compound  symmetry  theory  result
cubic lithium nitrate (LiNO3)  P4332  G0W0 from r²SCAN  lowest direct r2SCAN+G0W0 bandgap 9.31 eV; ΔEg (direct minus fundamental, G0W0 from r²SCAN) 0.03 eV
Ca2AgAuAs2  Pmmn  r²SCAN  crystal density 6.62 g/cm³; energy above the lowest-energy combination of other phases 25 meV per atom; E_coh per atom 3.62 eV/atom; density of states at the Fermi level 0.02 per eV per atom